Simulation summary

[WC] Co2WSi2 in Fmmm: V/N = 12.2 Å^3/atom
[MACE-MPA-0 (machine-learned potential)] tetragonal BaZrN2 in P4/nmm, #129: V/N = 18.8 Å^3/atom
[r²SCAN] tetragonal BeCdGe2As4 in I-4, #82: V/N = 22.5 Å^3/atom
[HSE06] tetragonal Nb3Hg2 in I4/mmm, #139: V/N = 19.1 Å^3/atom
[r²SCAN+rVV10] monoclinic HfMoZr2Se8 in C2/m, #12: V/N = 24.0 Å^3/atom
[BEEF-vdW] cubic Fe7InC2 in Fm-3m, #225: V/N = 11.6 Å^3/atom
[r²SCAN] orthorhombic LiCa4Sc3 in Cmmm, #65: V/N = 32.1 Å^3/atom
[rVV10] orthorhombic ZrTa2MoS8 in Pmm2, #25: V/N = 20.4 Å^3/atom